Calculated properties

Compound	System	Functional	Remark	Result
amorphous ternary oxide containing indium and gallium in a mole ratio of 1 to 5	O atom (bonded to 3 Ga at 1.82 to 1.89 Å), defect-free, melt-quenched sample 1	r2SCAN meta-GGA	such values missed their lab check; a learned potential made the glass	¹⁷O quadrupole coupling constant (C_Q) 5.28 MHz; electric-field-gradient (EFG) asymmetry η 0.19
a-InGaZnO (In:Ga:Zn = 3:1:1)	O atom (bonded to 4 In; 2.90 Å from the defect) at interstitial H (charge +1; as a hydroxyl; nearest metals In at 2.5 Å, Ga at 2.6 Å, In at 2.7 Å, In at 2.7 Å and In at 2.8 Å)	LAK on r2SCAN geometries	such values missed their lab check; a learned potential made the glass	¹⁷O quadrupole coupling constant (C_Q) -2.87 MHz
a-InGaZnO (In:Ga:Zn = 2:1:1)	O atom (bonded to 2 In, 1 Ga and 1 Zn; 3.58 Å from the defect) at an O vacancy holding one H (charge -1; as H on metal; the missing O was bonded to 3 In and 1 Zn; nearest metals Zn at 1.9 Å, In at 2.2 Å, In at 2.2 Å, In at 2.8 Å and Zn at 3.5 Å)	HSE06 on r2SCAN geometries	such values missed their lab check; a learned potential made the glass; it may ionize in a larger cell; metals trap two of the electrons, and in HSE06 such forms are almost never as stable as charge +1	¹⁷O quadrupole coupling constant (C_Q) 2.17 MHz
amorphous In-Ga-Zn oxide (In:Ga:Zn = 1:3:2)	O atom (bonded to 1 Ga and 3 Zn at 1.91 to 2.23 Å), defect-free, quenched sample 5	r2SCAN meta-GGA	such values missed their lab check; a learned potential made the glass; the sign means little, as η is near 1	¹⁷O quadrupole coupling constant (C_Q) -2.01 MHz; electric-field-gradient (EFG) asymmetry η 0.93
amorphous InGaZnO4 of low density (5.53 g/cm³)	O atom (bonded to 3 In and 1 Zn; 2.70 Å from the defect) at an O vacancy holding one H (charge -1; as H on metal; the missing O was bonded to 4 In; nearest metals In at 1.9 Å, In at 2.0 Å, In at 2.5 Å, In at 2.7 Å and Ga at 3.6 Å)	LAK on r2SCAN geometries	such values missed their lab check; a learned potential made the glass; metals trap two of the electrons, and in HSE06 such forms are almost never as stable as charge +1; includes a lasting rearrangement of the glass	¹⁷O quadrupole coupling constant (C_Q) 0.67 MHz
amorphous In-Ga-Zn oxide (In:Ga:Zn = 2:1:2)	O atom (bonded to 2 In, 1 Ga and 1 Zn; 3.00 Å from the defect) at interstitial H (charge -1; as a hydroxyl; nearest metals In at 2.6 Å, Zn at 2.7 Å, In at 2.7 Å, In at 2.7 Å and In at 2.8 Å)	HSE06 on r2SCAN geometries	such values missed their lab check; a learned potential made the glass; it may ionize in a larger cell; metals trap two of the electrons, and in HSE06 such forms are almost never as stable as charge +1; includes a lasting rearrangement of the glass	¹⁷O quadrupole coupling constant (C_Q) -1.61 MHz
a-InGaZnO (In:Ga:Zn = 1:1:2)	O atom (bonded to 3 In and 1 Zn; 2.59 Å from the defect) at interstitial H (charge +1; as a hydroxyl; nearest metals Zn at 2.3 Å, In at 2.6 Å, In at 2.8 Å, Ga at 2.8 Å and Zn at 3.3 Å)	r2SCAN meta-GGA	such values missed their lab check; a learned potential made the glass	¹⁷O quadrupole coupling constant (C_Q) 3.24 MHz; electric-field-gradient (EFG) asymmetry η 0.60
a-InGaZnO (In:Ga:Zn = 2:2:1)	O atom (bonded to 2 Ga and 1 Zn; 2.87 Å from the defect) at interstitial H (charge -1; as H on metal; nearest metals Ga at 1.6 Å, In at 2.5 Å, Zn at 3.3 Å, Zn at 3.3 Å and In at 3.3 Å)	r2SCAN meta-GGA	such values missed their lab check; a learned potential made the glass; usually not the lowest form at this charge	¹⁷O quadrupole coupling constant (C_Q) -3.60 MHz; electric-field-gradient (EFG) asymmetry η 0.71
amorphous In-Ga-Zn oxide (In:Ga:Zn = 5:1:3)	O atom (bonded to 3 In and 1 Zn at 1.95 to 2.21 Å), defect-free, quenched sample 1	LAK on r2SCAN geometries	such values missed their lab check; a learned potential made the glass; the sign means little, as η is near 1	¹⁷O quadrupole coupling constant (C_Q) 1.76 MHz
amorphous ternary oxide containing indium and zinc in a mole ratio of 1 to 1	O atom (bonded to 2 In and 2 Zn; 3.42 Å from the defect) at an O vacancy holding one H (charge +1; as H on metal; the missing O was bonded to 2 In and 1 Zn; nearest metals Zn at 1.9 Å, In at 1.9 Å, In at 2.1 Å, Zn at 3.4 Å and Zn at 3.5 Å)	r2SCAN meta-GGA	such values missed their lab check; a learned potential made the glass; the sign means little, as η is near 1	¹⁷O quadrupole coupling constant (C_Q) 2.72 MHz; electric-field-gradient (EFG) asymmetry η 0.95
amorphous In-Ga-Zn oxide (In:Ga:Zn = 1:4:1)	O atom (bonded to 1 In and 2 Ga; 3.15 Å from the defect) at an O vacancy (charge +2; the missing O was bonded to 1 In and 2 Ga; nearest metals Ga at 1.7 Å, Ga at 2.1 Å, In at 2.8 Å, Zn at 3.0 Å and Ga at 3.4 Å)	HSE06 on r2SCAN geometries	such values missed their lab check; a learned potential made the glass	¹⁷O quadrupole coupling constant (C_Q) 6.33 MHz
a-InGaZnO (In:Ga:Zn = 4:2:3)	O atom (bonded to 1 In and 2 Ga at 1.83 to 2.26 Å), defect-free, melt-quenched sample 3	r2SCAN with semicore states	such values missed their lab check; a learned potential made the glass	¹⁷O quadrupole coupling constant (C_Q) 5.61 MHz
amorphous Ga2O3	O atom (bonded to 4 Ga; to 3 Ga without the defect; 2.99 Å from the defect) at an O vacancy (charge 0; the missing O was bonded to 2 Ga; nearest metals Ga at 1.3 Å, Ga at 1.6 Å, Ga at 3.0 Å, Ga at 3.5 Å and Ga at 3.7 Å)	LAK on r2SCAN geometries	such values missed their lab check; a learned potential made the glass; includes a lasting rearrangement of the glass; the sign means little, as η is near 1	¹⁷O quadrupole coupling constant (C_Q) -2.24 MHz
non-crystalline In$_{2}$O$_{3}$	O atom (bonded to 4 In at 2.07 to 2.47 Å), defect-free, melt-quenched sample 1	LAK on r2SCAN geometries	such values missed their lab check; a learned potential made the glass	¹⁷O quadrupole coupling constant (C_Q) 5.22 MHz
a-InGaZnO (In:Ga:Zn = 1:3:6)	O atom (bonded to 2 Ga and 1 Zn at 1.83 to 1.94 Å), defect-free, melt-quenched sample 3	LAK on r2SCAN geometries	such values missed their lab check; a learned potential made the glass	¹⁷O quadrupole coupling constant (C_Q) 5.27 MHz
amorphous ternary oxide containing indium and zinc in a mole ratio of 1 to 3	O atom (bonded to 1 In and 3 Zn; to 4 Zn without the defect; 2.29 Å from the defect) at an O vacancy (charge 0; the missing O was bonded to 1 In and 3 Zn; nearest metals Zn at 1.8 Å, Zn at 1.8 Å, Zn at 1.8 Å, In at 2.2 Å and Zn at 3.1 Å)	HSE06 on r2SCAN geometries	such values missed their lab check; a learned potential made the glass; includes a lasting rearrangement of the glass	¹⁷O quadrupole coupling constant (C_Q) 1.75 MHz